DFT results

| Crystal | Space group | Theory | Result | observed |
|---|---|---|---|---|
| K2C3O4F6 | Pnnm | PBE0 | formation energy per atom -1.92 eV atom⁻¹ | - |
| cubic AuCs4I3 | Pm-3m | r2SCAN+rVV10 | ρ 4.23 g cm⁻³; formation energy with respect to competing phases 70 meV per atom; E_coh per atom 2.77 eV atom⁻¹ | - |
| monoclinic Mo3U2Si4 | P2_1/c | r2SCAN | formation energy per atom -0.48 eV atom⁻¹ | - |
| cubic tungsten(VI) oxide (WO3) | I23 | r2SCAN+rVV10 | incompressibility 54 GPa | WO3 (P21/c): bulk modulus = 27 GPa |
| LuPO4 | P6422 | PBE | theoretical smallest direct band-gap energy Eg,dir 5.27 eV | LuPO4 (I41/amd): band gap = 8.27 eV (approximate value) |
| PF3 | Pnma | r2SCAN+D4 | ρ 2.13 g cm⁻³ | - |
| monoclinic Cr3FeLi4O8 | C2/m | r2SCAN+U | site magnetic moment (max.) 3.97 μB; spontaneous magnetization 0.17 T; energy change from FM to the most stable non-FM ordering -45 meV per magnetic atom | - |
| cubic cesium hexachloroniobate(V) (CsNbCl6) | F-43m | r2SCAN+rVV10 | cell volume per atom 32.3 Å3/atom | - |
| BaSrTh2O6 | R32 | r2SCAN | cell volume per atom 17.9 Å3/atom | - |
| rhombohedral Sr4P2Te | R-3m | HSE06 | formation energy per atom -1.38 eV atom⁻¹ | - |
| trigonal Pd6Rh3Ru | P3m1 | PBE | cell volume per atom 14.8 Å3/atom | - |
| tetragonal AlNaTe2 | I-42d | r2SCAN | magnetic moment per atom 0.00 μB per atom | - |
| tetragonal rubidium lead fluoride (RbPbF3) | I4/mcm | HSEsol | cell volume per atom 20.6 Å3/atom | - |
| triclinic MoScMn2O6 | P1 | r2SCAN | cell volume per atom 11.3 Å3/atom | - |
| tetragonal TaHfFeO6 | P-42_1m | PBE | theoretical smallest direct band-gap energy Eg,dir 1.05 eV | - |
| monoclinic BiMn2Sr2As3 | Pm | r2SCAN | ρ 5.95 g cm⁻³; formation energy with respect to competing phases 21 meV per atom; E_coh per atom 3.50 eV atom⁻¹ | - |